bixbyite In2O3 [Ia-3], Si-Mg pair (SiIn–MgIn), charge 0, C1 symmetry, atom: the defect's Mg, with 5 O as neighbours | r2SCAN meta-GGA (remark: the structure may be metastable in r2SCAN; further local modes may be missing) | Einstein wavenumber ν̃_E in the stiffest direction with the remaining atoms held fixed 339 cm^-1 | Einstein-oscillator wavenumber ν̃_E for one atom vibrating along its second-stiffest axis in an otherwise rigid lattice 298 cm^-1 | lowest principal Einstein frequency of the atom with the rest of the lattice held fixed 254 cm^-1
wurtzite AlN, Zr-O pair (ZrAl–ON), charge -1, Cs symmetry, atom: the defect's O, with 3 Al and 1 Zr as neighbours | r2SCAN meta-GGA | Einstein wavenumber ν̃_E in the stiffest direction with the remaining atoms held fixed 719 cm^-1 | Einstein-oscillator wavenumber ν̃_E for one atom vibrating along its second-stiffest axis in an otherwise rigid lattice 580 cm^-1 | lowest principal Einstein frequency of the atom with the rest of the lattice held fixed 450 cm^-1
α-Al2O3 [R-3c], F on the O site (FO), charge -1, C1 symmetry, atom: the defect's F, with 2 Al as neighbours | HSE06 at r2SCAN's lattice | Einstein wavenumber ν̃_E in the stiffest direction with the remaining atoms held fixed 542 cm^-1
4H-SiC [P63mc], S on C's site next to vanadium (V, which isn't a vacancy) on Si's site, 4H polytype, charge +1, C3v symmetry, atom: the defect's S, with 3 Si and 1 V as neighbours | HSE06 at r2SCAN's lattice | Einstein wavenumber ν̃_E in the stiffest direction with the remaining atoms held fixed 408 cm^-1
monoclinic ZrO2 [P21/c], Si-N pair (SiZr–NO), charge -1, at a 4-fold site of O, C1 symmetry, atom: the defect's Si, with 3 O and 1 N as neighbours | r2SCAN meta-GGA | Einstein wavenumber ν̃_E in the stiffest direction with the remaining atoms held fixed 605 cm^-1 | Einstein-oscillator wavenumber ν̃_E for one atom vibrating along its second-stiffest axis in an otherwise rigid lattice 598 cm^-1 | lowest principal Einstein frequency of the atom with the rest of the lattice held fixed 515 cm^-1
cubic BN, C on the B site (CB), charge +1, Td symmetry, atom: the defect's C, with 4 N as neighbours | PBEsol at r2SCAN's lattice | Einstein wavenumber ν̃_E in the stiffest direction with the remaining atoms held fixed 944 cm^-1
diamond cubic Si [Fd-3m], Sn on Si's site next to interstitial Li, charge +1, C2v symmetry, atom: the defect's Li, with 9 Si and 1 Sn as neighbours | RPBE at r2SCAN's lattice | highest local vibrational mode (LVM) frequency with only this atom allowed to move (64-site supercell, single-k-point sampling) 406 cm^-1
HfZrO4 (hafnium zirconium oxide) [Pc], Al on the Zr site (AlZr), polar orthorhombic phase, Hf and Zr in alternate (001) planes, charge -1, C1 symmetry, atom: the defect's Al, with 6 O as neighbours | PBEsol at r2SCAN's lattice | highest local vibrational mode (LVM) frequency with only this atom allowed to move (96-site supercell, single-k-point sampling) 352 cm^-1
ferroelectric orthorhombic HfO2, H-Sc pair (H_i–Sc_Hf), charge 0, C1 symmetry, atom: the defect's H, with 1 O, 1 Sc and 1 Hf as neighbours | r2SCAN meta-GGA | Einstein wavenumber ν̃_E in the stiffest direction with the remaining atoms held fixed 3520 cm^-1 | Einstein-oscillator wavenumber ν̃_E for one atom vibrating along its second-stiffest axis in an otherwise rigid lattice 864 cm^-1 | lowest principal Einstein frequency of the atom with the rest of the lattice held fixed 751 cm^-1
C-type Y2O3, O-Ge pair (O_i–Ge_Y), charge +1, C1 symmetry, atom: the defect's O, with 1 O, 1 Ge and 2 Y as neighbours | r2SCAN meta-GGA | Einstein wavenumber ν̃_E in the stiffest direction with the remaining atoms held fixed 660 cm^-1 | Einstein-oscillator wavenumber ν̃_E for one atom vibrating along its second-stiffest axis in an otherwise rigid lattice 474 cm^-1 | lowest principal Einstein frequency of the atom with the rest of the lattice held fixed 238 cm^-1
zinc-blende SiGe, P-P pair (PSi–PGe), an ordered alloy, charge +1, C3v symmetry, atom: the defect's P nearest to Si, with 3 Si and 1 P as neighbours | r2SCAN meta-GGA | Einstein wavenumber ν̃_E in the stiffest direction with the remaining atoms held fixed 333 cm^-1 | Einstein-oscillator wavenumber ν̃_E for one atom vibrating along its second-stiffest axis in an otherwise rigid lattice 333 cm^-1 | lowest principal Einstein frequency of the atom with the rest of the lattice held fixed 224 cm^-1
diamond-cubic Ge, H-S pair (H_i–S_Ge), at the measured lattice, charge +1, C3v symmetry, atom: the defect's S, with 1 H and 3 Ge as neighbours | r2SCAN meta-GGA (remark: the cell may be too small) | Einstein wavenumber ν̃_E in the stiffest direction with the remaining atoms held fixed 272 cm^-1 | Einstein-oscillator wavenumber ν̃_E for one atom vibrating along its second-stiffest axis in an otherwise rigid lattice 272 cm^-1 | lowest principal Einstein frequency of the atom with the rest of the lattice held fixed 160 cm^-1
diamond (C), H-Mg pair (H_i–Mg_C), charge -1, Cs symmetry, atom: the defect's Mg, with 1 H and 10 C as neighbours | r2SCAN meta-GGA (remark: may depend on the cell's size and k-points) | Einstein wavenumber ν̃_E in the stiffest direction with the remaining atoms held fixed 748 cm^-1 | Einstein-oscillator wavenumber ν̃_E for one atom vibrating along its second-stiffest axis in an otherwise rigid lattice 703 cm^-1 | lowest principal Einstein frequency of the atom with the rest of the lattice held fixed 436 cm^-1
zinc-blende CdTe [F-43m], P-Ag pair (PTe–AgCd), charge -1, C3v symmetry, atom: the defect's P, with 1 Ag and 3 Cd as neighbours | r2SCAN meta-GGA (remark: a nearby empty level may soften the modes too much) | Einstein wavenumber ν̃_E in the stiffest direction with the remaining atoms held fixed 266 cm^-1 | Einstein-oscillator wavenumber ν̃_E for one atom vibrating along its second-stiffest axis in an otherwise rigid lattice 259 cm^-1 | lowest principal Einstein frequency of the atom with the rest of the lattice held fixed 219 cm^-1
B1 MgO, Sc-B pair (ScMg–BMg), charge -1, Cs symmetry, atom: the defect's B, with 1 O, 2 Mg and 1 Sc as neighbours | r2SCAN meta-GGA | Einstein wavenumber ν̃_E in the stiffest direction with the remaining atoms held fixed 828 cm^-1 | Einstein-oscillator wavenumber ν̃_E for one atom vibrating along its second-stiffest axis in an otherwise rigid lattice 547 cm^-1 | lowest principal Einstein frequency of the atom with the rest of the lattice held fixed 473 cm^-1
3C-GaP, vacancy-N pair (VGa–NP), charge -3, C3v symmetry, atom: the defect's N, with 3 Ga as neighbours | r2SCAN meta-GGA | Einstein wavenumber ν̃_E in the stiffest direction with the remaining atoms held fixed 617 cm^-1 | Einstein-oscillator wavenumber ν̃_E for one atom vibrating along its second-stiffest axis in an otherwise rigid lattice 617 cm^-1 | lowest principal Einstein frequency of the atom with the rest of the lattice held fixed 264 cm^-1